Computed values

| Crystal | Symmetry | Functional | Remark | Enthalpy of mixing ΔH_mix from the Cmcm end members SrNiSi2 and SrNiSn2 [meV atom⁻¹] |
|---|---|---|---|---|
| Sr2Ni2SnSi3 | Cm, No. 8 | AM05 | doubtful: it includes the strain energy of another functional's geometry | 27.39 |